Calculated properties

[HSE06-D3(BJ)//r2SCAN+rVV10] otherwise H-covered Si(001)-2×1 with unrebonded SB steps, reaction BH2* + H* → BH* + H2(g) (elimination from an adsorbed fragment; the group's H leaves with the other site's H) at two neighbouring atoms of a step's edge (Si-BH2 and Si-H), 4.73 nm² cell (remark: not checked against measurements; a spin crossing wasn't calculated; other bonds change too; the path's product lies well above the lowest): activation energy of the reverse reaction starting from the adsorbed products = 0.22 eV
[PBEsol on HSE06 geometries] monoclinic ZrO2 (P21/c), Al on Zr's site next to Ta on Zr's site, charge -1, spin 1/2, about C1 symmetry, nucleus: Ta with 7 O at 2.02 to 2.23 Å, part of the defect and with the most spin: spin density integrated over the atom's Voronoi cell = 0.443 electrons
[DFT (r2SCAN)] Pd solute at the Σ9 (111)/(-1-15)[1-10] asymmetric tilt GB in fcc Cu, Cu substitutional site, 3.2 Å off the boundary plane, 1 solute/1.00 nm² (remark: this method missed its lab check): energy of the segregated solute minus that of the solute on a substitutional site in bulk Cu = -0.16 eV
[HSE06 on r2SCAN geometries] amorphous In-Ga oxide (In:Ga = 1:2), H atom (of a hydroxyl; nearest O at 0.974 and 2.04 Å; its O has Ga at 1.85 Å (which has 4 O), In at 2.15 Å (6 O)) at interstitial H (charge +1; as a hydroxyl; nearest metals Ga at 2.4 Å, In at 2.6 Å, In at 2.7 Å, In at 3.0 Å and Ga at 3.1 Å) (remark: such values missed their lab check, which had only other elements; a learned potential made the glass): electric quadrupole coupling constant C_Q of the ²H nucleus = 0.265 MHz, EFG asymmetry parameter η = 0.09
[DFT (r2SCAN)] Si2 V1 (P6222), oxygen in an interstitial position (O(i)), most stable position, O coordination: 2 Si + 2 V: O Bader charge = -1.68 e, V_Bader(O) = 9.2 Å³
[hybrid DFT (HSE06)] O₂Si≡Si• centre near the SiO2/Si(110) interface, 1.4 Å into the amorphous SiO2 from interface 1, total charge 0, reaction: Si-F + H2O → Si-OH + HF (remark: one path at one site in one model; the products have a lower arrangement; not checked against measurements): energy of the final state with respect to the neutral passivated site alone and a free H2O molecule = 0.87 eV
[DFT (r2SCAN)] oxygen-doped germanium (Fd-3m) with a substitutional dopant concentration of 6.8×10²⁰ cm⁻³ (1.56 at.%), periodic array of neutral dopants, at the undoped r2SCAN lattice, lowest competing form, site symmetry 3m (remark: not checked against measurements): ΔE vs. the preferred mm2-site-symmetry configuration = 0.05 eV, mean bond distance between the oxygen atom and its first neighbours = 2.304 Å, shortest nearest-neighbour bond length at the oxygen atom = 2.043 Å, largest distance from O to a nearest neighbor = 3.087 Å, displacement Δr of O relative to the host lattice site = 0.83 Å
[RPBE//rev-vdW-DF2] SiHI2* on CH3-precovered Si-terminated t-WSi2(112) (4.8 CH3 per nm²), lateral cell area: 1.24 nm² (remark: the same calculation in rev-vdW-DF2 missed its lab check on clean surfaces; the surface itself rearranges; the layer rearranges into a higher form than its reference, and a lower one may exist; an adsorbed state may be short-lived): ΔE_ads relative to the clean surface (positive = weaker adsorption) = 2.17 eV
[PBEsol on HSE06 geometries] wurtzite AlN (P63mc), sulfur–carbon complex (S(N)–C(N)), charge +1, spin 1/2, about Cs symmetry, nucleus: N with 4 Al at 1.87 to 1.90 Å, 3.07 Å from the atom with the most spin, mean of 2 alike: isotropic hyperfine parameter A_iso of ¹⁴N = 3.88 MHz, axial part b of the ¹⁴N hyperfine interaction (A∥ = a_iso + 2b) = 2.59 MHz, e²Qq/h (¹⁴N) = -0.16 MHz, spin density integrated over the atom's Voronoi cell = 0.049 electrons
[r2SCAN+rVV10] interstitial H atom close to the interface of amorphous Al2O3 with single-layer MoS2, 0.4 Å into the monolayer MoS2 from interface 2, bonded to 1 S at charge +1, bonded to 1 S at charge -1 (remark: one site in one model; the same calculation in HSE06 missed its lab check): disproportionation energy U_eff for 2 D^q → D^(q+1) + D^(q−1), q = 0 = 0.20 eV
[r2SCAN on PBEsol geometries] Al1 Ru1 (Pm-3m), randomly placed P atoms on Al sites, c = 6.1/100 per lattice site, or 12% relative to Al sites only: N(E_F) = 0.67 states/(eV atom)
[ωB97M-V/SMD//B3LYP-D4] the aqueous cleavage of the Si-O bond of Si(CH3)(OH)2-OSiH3 (a cluster model of a low-k organosilicate) by HF, 2 further explicit waters, etchant at 1 mol/L, associative path (remark: this method missed its lab check): electronic energy of the post-reactive complex measured from the reactants at infinite separation = -48.4 kJ/mol
[PBEsol ΔSCF on r2SCAN+rVV10 geometries] clean TiN(100) slab, C atom (in C5O5W; bonded to O and W; one of 5 alike) of the adsorbed product of the step W(CO)6 → W(CO)5* + CO*, coverage = 0.86/nm2 (remark: its lab check passed, but had no case like this; the program warned about the relaxation's electronic state; the product may have lower forms): BE(C 1s) relative to the Fermi edge with single-line experimental calibration = 285.77 eV
[PBEsol on HSE06 geometries] α-Al2O3 (R-3c), copper–gallium complex (Cu(i)–Ga(Al)), q = +2, S = 1/2, approximately C1 symmetry: sum of Al atomic spin populations = 0.00 electrons, sum of Cu atomic spin populations = 0.57 electrons, sum of Ga atomic spin populations = 0.00 electrons, sum of O atomic spin populations = 0.43 electrons
[LAK on r2SCAN geometries] amorphous In-Ga-Zn oxide (In:Ga:Zn = 2:1:2), metal with the most spin at an O vacancy holding one H (charge 0; with one electron trapped on metals) (remark: not checked against measurements; a learned potential made the glass; the isotropic part lacks core polarization; such forms are almost never the stable ones; most sites may ionize in a larger cell): mean isotropic ⁶⁹Ga HFC over 4 sites where that is Ga = 2819 MHz, A_iso(⁶⁹Ga), minimum over 4 sites where that is Ga = 1506 MHz, maximum ⁶⁹Ga A_iso over 4 sites where that is Ga = 3882 MHz, scatter (1σ) of the isotropic ⁶⁹Ga hyperfine coupling over 4 sites where that is Ga = 1012 MHz
[r2SCAN molecular dynamics] initially clean Ge(100)-p(2×2) (asymmetric dimers) with 1.6 HCl/nm² added, recoil ejection of H from the surface, T = 0 K, cell area A = 1.28 nm², E_recoil = 3.286 eV, outward and ⊥ surface, H bound to 1 surface Ge, height −0.51 Å relative to the topmost atom, single trajectory: E_kin,⊥ of the H atom at 2.28 fs = 2.24 eV, E_kin,⊥ of the H atom at 5.34 fs = 0.94 eV, E_kin,⊥ of the H atom at 10 fs = 0.42 eV, E_kin,⊥ of the H atom at 16.69 fs = 0.20 eV
[transition-state theory on RPBE with PBEsol's prefactor] isolated Rh adatom at the B-type step (triangular microfacet) on Hf(0001) (remark: the same calculation in r2SCAN+rVV10 missed its lab check on barriers; the program warned about an electronic state): per-path rate constant for hopping along the foot of the step at 25 °C = 2.1e+10 s⁻¹, per-path rate constant for hopping along the foot of the step at 100 °C = 5.1e+10 s⁻¹
[r2SCAN+rVV10 on rev-vdW-DF2 geometries] bare Pt(111), ordered monolayer of the alcohol C12H26O (R-OH → RO* + ½ H2, R = dodecyl), 4.28 molecules per nm², 2 per cell (remark: this kind of calculation missed its lab check; such changes were mostly too negative): work-function modification Δϕ due to the coating = -0.94 eV
[binary-encounter-Bethe (BEB) theory on Hartree-Fock orbitals with an ωB97M-V threshold] gaseous RuBr(CO)2, name: bromodicarbonylruthenium (remark: not checked against measurements): ionization rate constant K_iz for Maxwellian electrons at T_e = 2 eV = 3.9e-16 m³/s
[harmonic transition-state theory on r2SCAN+rVV10//rev-vdW-DF2] CH3N(C)CH2CNCH* → CH3N(C)CH2CNC* + H* on Co(0001) (remark: the same calculation in rev-vdW-DF2 missed its lab check on barriers; its magnetic state may differ from rev-vdW-DF2's): log10 of the forward rate constant in s⁻¹ at 200 °C = 9.1, log10 of the forward rate constant in s⁻¹ at 300 °C = 9.9, log10 of the forward rate constant in s⁻¹ at 400 °C = 10.4, log10 k_b (s⁻¹ per site, unit coverages) at 300 °C = 7.9
[HSE06 ΔSCF on r2SCAN+rVV10 geometries] hydroxylated (111)-oriented MgO slab with 13.1 bridged OH groups per nm², C atom (in C5H7O2, which has no bond to the surface; bonded to 3 H and C; one of 2 alike) of reacted acetylacetone (enol) (split into C5H7O2 (with no bond to the surface) and H (on O)), coverage = 1.09/nm2 (remark: not checked against measurements; other products may be lower): carbon 1s core-level shift relative to C bonded to 3 H and C in acetylacetone vapour, averaged over 2 such atoms = -2.41 eV
[HSE06 ΔSCF on r2SCAN geometries] wurtzite GaN, phosphorus–calcium complex (P(N)–Ca(Ga)), charge +1, atom: Ga with 3 N at 1.86 to 2.09 Å and 1 P at 2.16 Å, 2.2 Å from the defect (remark: such values missed their lab check, which had only other elements): E_B(Ga 2p) − E_B(Ga 2p, perfect crystal) = 1.00 eV
[DFT (PBEsol)] palladium cluster (n = 6) on a bare TaN(100) substrate in the distorted cubic phase, most favorable stacked or standing-up configuration (remark: a soft, vacancy-free slab, unlike the real crystal): min. d(Pd–Pd), intracluster = 2.61 Å, shortest distance to a surface N atom = 2.09 Å, net atomic charge summed over the cluster, Bader method = -1.66 e, m_s of the cluster (Hirshfeld, net) = 0.0 Bohr magnetons, binding energy of the cluster to the surface, relative to the free cluster in the same frozen geometry (positive if bound) = 12.52 eV
[TASK on r2SCAN geometries] Tl-doped 4H-SiC (P6₃mc, 1.3×10²¹ cm⁻³, 2.78% of C sites substituted), ordered array of neutral impurities on hexagonal (h) sites, 4 nearest-neighbor Si, pure host's r2SCAN lattice, local symmetry 3m, spin-orbit coupling neglected (remark: not checked against measurements; another form is close in energy, and other methods may prefer it): theoretical average energy above E_V of the second-lowest minority-spin defect band in the gap = 1.80 eV, theoretical minimum of the second-lowest minority-spin dopant-induced band in the gap relative to the valence band maximum = 1.44 eV, theoretical upper edge of the second-lowest minority-spin in-gap impurity band relative to the VBM = 2.59 eV, filling of the second-lowest minority-spin impurity band in the gap = 81 %, thallium fraction of the 2nd-lowest minority-spin impurity band in the gap = 33 %, proportion of the second-lowest in-gap impurity band localised on the neighbours of Tl (minority spin) = 26 %